[r2SCAN] O vacancy with added 2 H near the interface of La-doped HfO2/SiO2 on Si(001), at 0.2 Å from interface 2 into a-HfO₂ (first SiO₂/a-HfO₂ interface) (remark: one site in one model; includes a wider rearrangement of the stack; a lower structure may be missing; not checked against measurements): total energy gain from adding 2 free H atoms, charge state +2 throughout = 4.35 eV, binding energy relative to 2 atomic H (positive if bound), Fermi level at the center of the Si bandgap = 4.35 eV, Eb relative to 2 isolated H atoms (Eb > 0 if bound), EF at the conduction band minimum of Si = 4.69 eV